Simulation summary

zinc-blende BN, V_{B}–H_{i} center, charge -1, spin 1/2, about Cs symmetry, nucleus: B with 4 N at 1.52 to 1.58 Å, 1.52 Å from the atom with the most spin
functional: DD-PBE0 on HSE06 geometries
isotropic component of the boron-11 hyperfine interaction: -18.6 MHz
A_dip(¹¹B) (A∥ = A_iso + 2A_dip): 2.58 MHz
¹¹B nuclear quadrupole coupling eQV_zz/h: 0.44 MHz
spin density integrated over the atom's Voronoi cell: -0.008 electrons